Computed values

crystal, case, method, remark, stable charge state across the a-InGaZnO₄ band gap [e]
interstitial Ga near the interface of amorphous SiO2 on amorphous InGaZnO4 (model 2), "7.0 Å into the amorphous InGaZnO4 from interface 2, bonded to 4 O at charge +3", r2SCAN, one site in one model; shallow levels aren't counted; includes a wider rearrangement of the stack; the defect moves or rebonds away from this site, 3
Al_Ga near the a-Al₂O₃/a-InGaZnO₄ interface, "site in the amorphous InGaZnO₄ film, 4.0 Å off interface 1, CN = 4 (O)", r2SCAN, one site in one model; shallow levels aren't counted, 0.00